DFT results

Task: estimate the PBEsol (partly with r2SCAN force constants) + T-matrix and Boltzmann transport result for the C_i defect in wurtzite aluminium nitride [P6_3mc, hexagonal] (charge state -2, free-carrier scattering neglected, defect concentration 1 × 10²⁰ cm⁻³, directionally averaged) (remark: the same calculation in r2SCAN missed its lab check on dopants that give free carriers; the defect's scattering is probably a little low; from a small supercell, whose images affect the defect strongly).
Answer: reduction of the lattice thermal conductivity at 300 K 60 % and added thermal resistivity at 300 K 4.8 m K/kW

Task: estimate the scalar-relativistic MP2 result for the isolated neutral Ar–As diatomic system (lowest state found, classical two-body scattering using the repulsive portion of V(R), COM collision energy) (remark: not checked against measurements).
Answer: momentum-transfer cross section (at 100 eV) 3.86 Å², momentum-transfer cross section (at 300 eV) 2.22 Å² and momentum-transfer cross section (at 1000 eV) 1.09 Å²

Q: What does r2SCAN-D4//ωB97X-D3(BJ) give for dissociative ionization of gaseous CHFCl into CHCl + F⁺ + 2 e⁻ by electron impact (remark: not checked against measurements; a ground state's spin is unsure)?
A: The thermochemical threshold energy at 0 K is 22.51 eV.

Q: What does rev-vdW-DF2//r2SCAN+rVV10 give for the reaction [C2H5O]* + RuCp2 → C5H5* + [C2H5O]Ru(C5H5) (RuCp2 = bis(cyclopentadienyl)ruthenium) at a full inhibitor layer of ethanol (bound by EtOH → C2H5O* + ½ H2; 5.7 per nm²), less one molecule per cell, on clean (0001) facet of Ru (1.57 nm² of surface per supercell) (remark: not checked against measurements; a lower path may exist; an inhibitor lifts off the surface, over an unknown barrier; from a constrained structure, not a true saddle)?
A: The transition-state energy (relative to the separated reactants) is 1.50 eV and the activation barrier (from the adsorbed state) is 2.04 eV.

Q: What does r²SCAN give for oxygen trapped by the silicon vacancy in cubic CoSi (cobalt monosilicide) [P2_13, cubic] (oxygen with 1 Si and 3 Co in its coordination shell) (remark: rough, from a coarse k-mesh)?
A: The relaxation volume is 3.0 Å³.

Q: What does harmonic transition-state theory on rev-vdW-DF2 give for the surface reaction SiCl4_ads → SiCl3_ads + Cl_ads on single-crystal Co(0001) (remark: this method missed its lab check on barriers; DFT didn't follow the whole path)?
A: The log10 of the forward rate constant in s⁻¹ (200 °C) is 8.2, the log10 of the forward rate constant in s⁻¹ (300 °C) is 9.0, the log10 of the forward rate constant in s⁻¹ (400 °C) is 9.6, the log10 of the backward rate constant in s⁻¹ (300 °C, per site at unit coverages) is -6.4 and the log10 of the reaction probability per collision from the gas (300 °C) is -3.3.

Task: estimate the ωB97X-D3(BJ) result for gaseous SiCl3(OH)⁺ (doublet, cation of: trichloro(hydroxy)silane).
Answer: largest Cl-Si-O angle 120 degrees

Task: estimate the RPBE//r2SCAN+rVV10 result for the reaction Ti* + 4 Hhfac(g) → Ti vacancy holding 4 H + Ti(hfac)4(g) at a top Ti atom (originally bonded to 5 O) on uncovered (110) surface of TiO2 in the rutile structure (periodic surface cell, 1.15 nm² in area) (remark: r2SCAN+rVV10 missed its lab check on which materials etch; sensitive to the slab's thickness).
Answer: overall reaction energy per atom removed 0.32 eV

Task: estimate the RPBE//r2SCAN+rVV10 result for the etch step (*Si)GeH2F + HF(g) + H2O(g) → *SiH + GeH2F2(g) + H2O(g) (HF breaking the last Ge-Si back bond, with H2O as the proton's relay) on Si(111) with a monolayer of H (one on each outermost Si atom) (simulation box with 1.15 nm² in-plane area) (remark: r2SCAN+rVV10 missed its lab check on barriers).
Answer: activation barrier (from the adsorbed state) 2.23 eV, transition-state energy (relative to the separated reactants) 1.86 eV and reverse barrier (from the adsorbed products) 2.17 eV

Q: What does PBEsol at r2SCAN's lattice give for the C_O–Sn_Hf pair in monoclinic hafnium dioxide [P2_1/c, monoclinic] (charge +2, at a 3-fold site of O, C1 symmetry, local vibrational mode: the 3rd highest of 3) (remark: its lab check passed, but had no case like this)?
A: The harmonic wavenumber is 887 cm-1.

Q: What does transition-state theory on rev-vdW-DF2//r2SCAN+rVV10 give for the reaction [C4H7O]* + HfCl4 → Cl* + [C4H7O]HfCl3* at a full inhibitor layer of butanal (bound by butanal → C4H7O* + ½ H2; 5.6 per nm²) on bare TiN(100) (1.78 nm² cell, gas at 10 Pa) (remark: not checked against measurements; from a constrained structure, not a true saddle; its electronic state is in doubt; with estimated vibrations)?
A: The log10 of the rate constant of the reaction from the adsorbed state in s⁻¹ (250 °C) is -2.0.

Task: estimate the LAK on r2SCAN geometries result for an In atom (neighbours O at 2.09, 2.09, 2.14, 2.15 and 2.20 Å; nearest metal Ga at 2.79 Å; 4.57 Å from the defect) at an O vacancy (charge +1; the missing O was bonded to 1 In and 2 Ga; nearest metals Ga at 1.9 Å, In at 2.2 Å, Ga at 2.6 Å, Zn at 3.2 Å and Zn at 3.3 Å) in low-density non-crystalline InGaZnO4 (mass density 4.75 g/cm³) (remark: not checked against measurements; a learned potential made the glass; the isotropic part lacks core polarization; this form is never the stable one in HSE06).
Answer: isotropic ¹¹⁵In hyperfine coupling 128 MHz, principal ¹¹⁵In hyperfine value (smallest in size) 124 MHz, principal ¹¹⁵In hyperfine value (middle in size) 124 MHz and principal ¹¹⁵In hyperfine value (largest in size) 135 MHz

Q: What does PBE0-D3(BJ)//ωB97X-D3(BJ) give for gaseous IrCl4⁺ (singlet, cation of: iridium tetrachloride)?
A: The electronic energy of the triplet relative to the singlet is 0.41 eV.

Task: estimate the r2SCAN+rVV10 on rescaled PBEsol geometries result for the (5 5 -2) surface plane of cubic Ta (tantalum metal) [Im-3m, cubic] (vicinal to (110), no surface reconstruction) (remark: not checked against measurements; run without spin, though a magnetic state lies lower).
Answer: surface energy 3.09 J/m2

Task: estimate the r2SCAN+rVV10 result for one N2 molecule in organosilicate glass (SiCOH) with CH3/Si = 2/3 (Si27C18O45H54 model) (most favorable site in one cell, center to nearest glass atom 2.82 Å before insertion, shortest contact after insertion 2.68 Å for N–H, no thermal motion) (remark: the glass is a bond-switching model).
Answer: Bader charge of the molecule -0.01 e, bond length in the molecule 1.112 Å, largest displacement of an atom of the glass 0.17 Å and strain energy of the glass 0.01 eV

Q: What does r2SCAN+rVV10 give for the reaction Sn* + 4 F* + HNMe2(g) → Sn vacancy + SnF3(NMe2)(g) + HF(g) at a top Sn atom (originally bonded to 6 F) on SnF4 surface with (001) orientation (periodic surface cell, 1.65 nm² in area) (remark: this method missed its lab check on which materials etch)?
A: The overall reaction energy per atom removed is 4.89 eV.

Task: estimate the r2SCAN+rVV10 result for P42/nmc tetragonal ZrO2, Mg on 3.12% of cation sites, compensating O vacancies on 1.56% of O sites (+1% biaxial strain relative to the polar phase's (111) plane, lowest-energy orientation for this phase, one Zr31MgO63 SQS cell) (remark: not checked against measurements).
Answer: shortest edge of the pseudocubic cell 5.098 Å, middle edge of the pseudocubic cell 5.099 Å and longest edge of the pseudocubic cell 5.212 Å

Task: estimate the rev-vdW-DF2 result for the adsorbate reaction SiCl* + H* ⟶ HCl* + Si* on the (111) surface of nickel (remark: not checked against measurements).
Answer: reaction energy (each species adsorbed separately) 1.71 eV

Task: estimate the harmonic transition-state theory on r2SCAN+rVV10//rev-vdW-DF2 result for splitting of CH3N(C)CH2CH2NCH* into CH3N(C)CH2CH2N* + CH* on the mixed aluminum/nickel-terminated NiAl(110) surface (remark: the same calculation in rev-vdW-DF2 missed its lab check on barriers).
Answer: log10 of the forward rate constant in s⁻¹ (200 °C) 2.9, log10 of the forward rate constant in s⁻¹ (300 °C) 4.7, log10 of the forward rate constant in s⁻¹ (400 °C) 6.0 and log10 of the backward rate constant in s⁻¹ (300 °C, per site at unit coverages) 1.8

Task: estimate the r2SCAN+rVV10 result for monoclinic (P21/c) ZrO2 with Ce on 12.5% of the cation sites, with the dopants filling adjacent cation planes in turn, normal to the polar phase's c axis (stress-free, Zr28Ce4O64 cell).
Answer: shortest edge of the pseudocubic cell 5.173 Å, middle edge of the pseudocubic cell 5.283 Å and longest edge of the pseudocubic cell 5.326 Å

Task: estimate the r2SCAN+rVV10 result for one NO molecule in compacted SiO2 glass (most favorable site in one cell, center to nearest glass atom 2.51 Å before insertion, shortest contact after insertion 2.57 Å for N–O, no thermal motion) (remark: the glass is a bond-switching model; the search can miss sites where the gas takes an electron or reacts).
Answer: Bader charge of the molecule -0.04 e, share of the free molecule's spin that stays on it 0.97, bond length in the molecule 1.167 Å, largest displacement of an atom of the glass 0.20 Å and strain energy of the glass 0.09 eV

Task: estimate the r2SCAN on HSE06 geometries result for the In_i defect in cubic indium(III) phosphide [F-43m, cubic] (charge +2, spin 1/2, about Td symmetry, nucleus: P with 4 In at 2.52 to 2.57 Å, 4.96 Å from the atom with the most spin, mean of 12 alike) (remark: the isotropic part lacks core polarization).
Answer: isotropic ³¹P hyperfine coupling a 9.36 MHz and axial ³¹P hyperfine coupling b (A∥ = a + 2b) 1.01 MHz

Task: estimate the r²SCAN result for an O atom (bonded to 3 In; 3.46 Å from the defect) at interstitial H (charge +1; as a hydroxyl; nearest metals Zn at 2.5 Å, In at 2.7 Å, Zn at 2.7 Å, In at 2.8 Å and Zn at 2.8 Å) in In-Ga-Zn oxide (amorphous, 3:1:1 metal atomic ratio) (remark: not checked against measurements; a learned potential made the glass; without the cell's charged background, about 0.2 eV higher per unit of positive charge; with the core hole its sign may differ).
Answer: initial-state O 1s binding-energy shift (relative to its element's mean in the defect-free film) -0.41 eV and initial-state O 1s binding-energy shift (relative to the same atom without the defect) 0.08 eV

Task: estimate the r2SCAN ΔSCF result for a vacancy of O next to a vacancy of O in bixbyite In2O3 [Ia-3] (charge +2, atom: O with 4 In at 2.14 to 2.24 Å, 2.7 Å from the defect) (remark: such values missed their lab check).
Answer: core-level O 1s binding-energy shift (relative to the perfect crystal) 0.93 eV, initial-state part of the O 1s shift (relative to the perfect crystal) 1.11 eV and final-state (screening) part of the O 1s shift (relative to the perfect crystal) -0.18 eV

Q: What does r²SCAN give for an O atom (bonded to 3 Ga; to 1 In and 3 Ga without the defect; 2.81 Å from the defect) at an O vacancy holding one H (charge -1; as H on metal; the missing O was bonded to 1 In and 2 Ga; nearest metals Ga at 1.7 Å, In at 1.8 Å, Ga at 2.3 Å, Ga at 3.2 Å and Ga at 3.3 Å) in In-Ga-Zn oxide (amorphous, 1:4:1 metal atomic ratio) (remark: not checked against measurements; a learned potential made the glass; metals trap two of the electrons, and in HSE06 such forms are almost never as stable as charge +1; without the cell's charged background, about 0.2 eV higher per unit of positive charge; with the core hole its sign may differ)?
A: The initial-state O 1s binding-energy shift (relative to its element's mean in the defect-free film) is 0.08 eV and the initial-state O 1s binding-energy shift (relative to the same atom without the defect) is -0.06 eV.

Q: What does r2SCAN+rVV10 give for Y-doped wurtzite Al0.75Sc0.25N with Y on 8.33% of cation sites ((0001) film, 0% biaxial strain, one Al32Sc12Y4N48 SQS, lowest-barrier unconstrained switching path found, 48 f.u.) (remark: not checked against measurements)?
A: The switching barrier is 65.4 meV per formula unit.

Q: What does a mean-field microkinetic model on rev-vdW-DF2 (worse than guessing on published processes) give for thermal ALD of Rh on Rh(211) using Rh(acac)(CO)2 and O3 (doses: 10 Pa for 2 s then 100 Pa for 10 s, with 5 s purges, acac: acetylacetonate) (remark: this model missed its lab check; every site acts as a step edge in the model; the precursor already loosens a ligand as it lands; the model has no sink for the precursor's carbon, so any that stays limits growth; saturation is unsure, as dense layers rebuild the surface; the precursor may go on decomposing, so the real window may end far lower; the film may be impure)?
A: The lowest temperature of the ALD window (scanned from 50 to 400 °C) is 75 °C.

Task: estimate the r2SCAN + transition-state theory result for H interstitial in amorphous In-Zn-O (In:Zn = 2:1) (remark: a learned potential made the glass; the activation energy is too high, to judge by measurements).
Answer: standard deviation over samples of the activation energy of the defect's diffusivity (charge +1, 100 to 400 °C) 0.17 eV

Q: What does GGA-PBEsol give for the P21/c monoclinic phase of Hf0.5Zr0.5O2 with B dopants at 6.25% of cation sites and charge-neutralizing O vacancies at 1.56% of sites (stress-free, Hf15Zr15B2O63 SQS supercell, one configuration) (remark: not checked against measurements)?
A: The mean optical permittivity is 4.95.

Task: estimate the rev-vdW-DF2 result for an ordered monolayer of the phosphonic acid C8H19O3P (R-PO(OH)2 → RPO3H* + H*, R = octyl, H* on a surface anion) on clean α-Al2O3(0001) surface (areal density 3.41 nm⁻², 2-molecule supercell) (remark: this kind of calculation missed its lab check; protons moved, so the layer isn't quite the equation's product; includes a rearrangement of the surface).
Answer: monolayer thickness (from the uncoated surface's top atom to the molecules', not counting H) 10.2 Å

Task: estimate the r²SCAN result for H_i diffusion in tetragonal RuO2 (ruthenium oxide) [P4_2/mnm, tetragonal] (highest saddle point on the [001] migration path, H adjacent to 2 O) (remark: run without spin, though r2SCAN would give the crystal moments).
Answer: vibrational energy ħω of H in the fixed host (lower of two modes across the path) 151 meV and vibrational energy ħω of H in the fixed host (higher of two modes across the path) 194 meV

Q: What does rev-vdW-DF2 give for SiHI3 surface species on a NbSi2(10-12) slab with silicon termination (remark: an adsorbate has partly split; some starts fell apart, so it may be short-lived)?
A: The zero-point energy change on adsorption is -0.02 eV, the net Bader charge on the adsorbate is -0.70 e, the work function change on adsorption (one adsorbate per 1.53 nm²) is -0.50 eV and the highest harmonic wavenumber of the adsorbate is 2057 cm-1.